{"compound": "zinc-blende InP", "space_group": "F-43m", "system": "O on P's site next to Si on In's site, charge +1, spin 1/2, about Cs symmetry, nucleus: In with 1 O at 2.27 Å and 3 P at 2.55 to 2.65 Å, 4.02 Å from the atom with the most spin", "method": "HSE", "remark": "this charge is never the stable one; the isotropic part lacks core polarization", "A(¹¹⁵In) principal value (smallest in magnitude) [MHz]": 127, "A(¹¹⁵In) principal value (second largest in magnitude) [MHz]": 129, "¹¹⁵In hyperfine A-tensor eigenvalue with the largest absolute value [MHz]": 163}
{"compound": "bixbyite In₂O₃", "system": "Al-N pair (Al_{In}–N_{O}), charge 0, spin 1/2, on the In site with 6 O at a mean 2.18 Å, about C1 symmetry, nucleus: In with 5 O at 2.14 to 2.29 Å and 1 N at 2.22 Å, 2.22 Å from the atom with the most spin", "method": "HSE", "remark": "the isotropic part lacks core polarization", "A(¹¹⁵In) principal value (smallest in magnitude) [MHz]": -174, "A(¹¹⁵In) principal value (second largest in magnitude) [MHz]": -178, "¹¹⁵In hyperfine A-tensor eigenvalue with the largest absolute value [MHz]": -187}